Computed values

| Crystal | Symmetry | Case | Functional | Remark | Transverse orbital magnetoresistance Δρ/ρ at Bλ = 100 T nm (averaged over three axes) [%] | Transverse orbital magnetoresistance Δρ/ρ at Bλ = 1000 T nm (averaged over three axes) [%] | Longitudinal orbital magnetoresistance Δρ/ρ at Bℓ = 100 T nm, averaged over three axes [%] | Longitudinal orbital magnetoresistance Δρ/ρ at Bℓ = 1000 T nm, averaged over three axes [%] |
|---|---|---|---|---|---|---|---|---|
| AuLa₂ | Pnma | r2SCAN structure, axes b < a < c | HSE06 + Boltzmann transport with a constant mean free path | not checked against measurements | 2.1 | 52 | 1.1 | 17 |
| cubic AuBiCa | - | r2SCAN structure | r2SCAN + Boltzmann transport with a constant mean free path | not checked against measurements; without dispersion, so weakly bound layers or chains may lie too far apart | 5.0 | 230 | 4.9 | 120 |
| As₂LuNi₄ | P4₂/mnm | r2SCAN structure | HSE06 + Boltzmann transport with a constant mean free path | not checked against measurements | 3.8 | 63 | 1.6 | 23 |
| AuInSr | Pnma | r2SCAN structure, axes b < a < c | r2SCAN+SOC + Boltzmann transport with a constant mean free path | not checked against measurements | 2.6 | 63 | 0.97 | 19 |
| Li5Sn2 | R-3m | r2SCAN structure | HSE06 + Boltzmann transport with a constant mean free path | not checked against measurements | 0.45 | 18 | 0.34 | 15 |
| In₃MgSr | I4̄m2 | r2SCAN structure | PBEsol + Boltzmann transport with a constant mean free path | not checked against measurements | 1.1 | 38 | 0.27 | 8.6 |
| thiospinel CuIr₂S₄ | Fd3̄m | r2SCAN structure | LAK + Boltzmann transport with a constant mean free path | not checked against measurements | 1.3 | 43 | 0.82 | 20 |
| Pd5Pb3 | C2/c | r2SCAN structure, axes c < b < a | HSE06 + Boltzmann transport with a constant mean free path | not checked against measurements | 6.3 | 130 | 3.5 | 48 |
| TaSn2 | Fddd | r2SCAN structure, axes a < b < c | HSE06 + Boltzmann transport with a constant mean free path | not checked against measurements | 4.6 | 92 | 2.1 | 28 |
| NbPd₂ | Immm | r2SCAN structure, axes a < b < c | LAK + Boltzmann transport with a constant mean free path | not checked against measurements | 0.44 | 16 | 0.37 | 11 |
| GaNi₂Y₂ | Immm | r2SCAN structure, axes a < b < c | PBEsol + Boltzmann transport with a constant mean free path | not checked against measurements | 1.5 | 37 | 0.89 | 20 |
| Y₃Zn₁₁ | Immm | r2SCAN structure, axes a < b < c | r2SCAN+SOC + Boltzmann transport with a constant mean free path | not checked against measurements | 3.6 | 82 | 1.5 | 27 |